First-principles data

Compound, System, Theory, Remark, "E_ads − E_ads(clean surface), positive if weaker [eV]"
Co(acac)2 adsorbed on Co/Si-terminated CoSi(100) precovered with 6.4 Cl per nm², "1.56 nm² cell, acac: acetylacetonate", RPBE//rev-vdW-DF2, the same calculation in rev-vdW-DF2 missed its lab check on clean surfaces; it binds differently on the clean surface, 0.37
CH₂OH on the (110) surface of molybdenum precovered with 2.9 (CH₃)₃CN species per nm², surface cell area 1.75 nm², RPBE//rev-vdW-DF2, the same calculation in rev-vdW-DF2 missed its lab check on clean surfaces; the clean surface's cell may differ in width, 0.66
HCO adsorbed on Ir(111) precovered with 1.9 acac per nm², "1.61 nm² cell, acac: acetylacetonate", r²SCAN+rVV10//rev-vdW-DF2, the same calculation in rev-vdW-DF2 missed its lab check on clean surfaces; the clean surface's cell may differ in width, 0.02
Ni(iPr-dad)2 adsorbed on Ni/Si-terminated NiSi(111) precovered with 3.9 I per nm², "1.54 nm² cell, iPr-dad: 1,4-diisopropyl-1,4-diazabutadiene", r²SCAN+rVV10//rev-vdW-DF2, the same calculation in rev-vdW-DF2 missed its lab check on clean surfaces; it binds differently on the clean surface, 0.79
H2 adsorbed on Ru(10-15) precovered with 1.8 dmbd per nm², "1.69 nm² cell, dmbd: 2,3-dimethylbutadiene", rev-vdW-DF2, this method missed its lab check on clean surfaces; an adsorbed state may be short-lived; it may split as it lands; the clean surface's cell may differ in width, 0.06
AlH(CH3) adsorbed on Al-terminated θ-CuAl2(001) precovered with 1.1 iPr-amd per nm², "1.83 nm² cell, iPr-amd: N,N'-diisopropylacetamidinate", r²SCAN+rVV10//rev-vdW-DF2, the same calculation in rev-vdW-DF2 missed its lab check on clean surfaces; the clean surface's cell may differ in width, -0.01
"Al(CH₃)₂Cl adsorption on NiAl(110) terminated by both Al and Ni, bearing 3.0 preadsorbed ethylcyclopentadienyl ligands per nm²", surface cell area 1.64 nm², rev-vdW-DF2, this method missed its lab check on clean surfaces; it may split as it lands; the clean surface's cell may differ in width; it binds differently on the clean surface, 0.17
CH3OH adsorbed on Rh(211) precovered with 1.7 hfac per nm², "1.78 nm² cell, hfac: hexafluoroacetylacetonate", RPBE//rev-vdW-DF2, the same calculation in rev-vdW-DF2 missed its lab check on clean surfaces; the layer has a lower arrangement that the search missed; the search may have missed a lower arrangement of the layer; the clean surface's cell may differ in width, -0.27
Ru(dmbd)(CO)3 adsorbed on Al-terminated RuAl(100) precovered with 6.2 CH3 per nm², "1.61 nm² cell, dmbd: 2,3-dimethylbutadiene", rev-vdW-DF2, this method missed its lab check on clean surfaces; it binds differently on the clean surface, 0.64
AlH3(N(CH3)3) adsorbed on Al/Sc-terminated Al3Sc(111) precovered with 2.5 acac per nm², "2.03 nm² cell, acac: acetylacetonate", r²SCAN+rVV10//rev-vdW-DF2, the same calculation in rev-vdW-DF2 missed its lab check on clean surfaces; it may split as it lands; an adsorbed state may be short-lived; the clean surface's cell may differ in width, 0.74
Si₂H₆ adsorbed on Si-terminated Mo₃Si(110) precovered with 7.4 Br per nm², surface cell area 1.35 nm², optB88-vdW//rev-vdW-DF2, the same calculation in rev-vdW-DF2 missed its lab check on clean surfaces; an adsorbate has partly split; it binds differently on the clean surface, 1.12
Ti(N(CH3)2)2Cl2 adsorbed on Al-terminated Al3Ti(110) precovered with 8.6 Cl per nm², surface cell area 1.4 nm², rev-vdW-DF2, this method missed its lab check on clean surfaces; the surface itself rearranges; may include a further rebuilding of the surface; the layer is metastable; it binds differently on the clean surface, 1.53